Computed values

With LDA, we obtain for Zn2Ca2SiGe in P-6m2 an enthalpy of formation of -0.55 eV atom⁻¹. With r2SCAN, we obtain for HfMgAl2 in P4/mmm a density of electronic states g(E) within roughly 0.2 eV on either side of the Fermi level of 0.272 states/eV per atom, a Fermi velocity averaged over the Fermi surface of 7.693 10⁵ m/s, a direction-averaged ωp of 5.329 eV, a Drude ħω_p (ab-plane component) of 5.171 eV, a c-axis Drude plasma frequency of 5.632 eV and a ρ0λ averaged over transport directions of 15.79 10⁻¹⁶ Ω m². With HSE06+D3(BJ), we obtain for SnZr2S2Se4 in C2 a calculated energy band gap of 0.43 eV. Calculations on Cd5STe3Se in P1 with PET-OMAD-S (machine-learned potential) yield a cell volume per atom of 30.8 Å³ per atom.